First-principles data

- MnPt7 in Fm-3m: r2SCAN net spin moment 0.00 μ_B/atom
- Ag2MgGeS4 in I-4: HSE06 net spin moment 0.00 μ_B/atom
- Ti2NbSnN in Cmcm: r2SCAN net spin moment 0.00 μ_B/atom
- La2Bi2O7 in Fd-3m: r2SCAN net spin moment 0.00 μ_B/atom
- Sc3MoN4 in P2/c: HSE06 net spin moment 0.00 μ_B/atom
- ScSbTe3 in R3m: HSE06+D3 net spin moment 0.00 μ_B/atom
- Ta11Al4 in P2/m: r2SCAN net spin moment 0.00 μ_B/atom
- CaRu2As2 in I4/mmm: r2SCAN net spin moment 0.00 μ_B/atom
- KU2P3O14 in Pbcn: r2SCAN net spin moment 0.00 μ_B/atom
- Ni2HfSb in P6_3/mmc: r2SCAN net spin moment 0.00 μ_B/atom
- Y5ScN6 in C2/m: HSE06 net spin moment 0.00 μ_B/atom
- CaCu6Ge2 in P4/mmm: r2SCAN net spin moment 0.00 μ_B/atom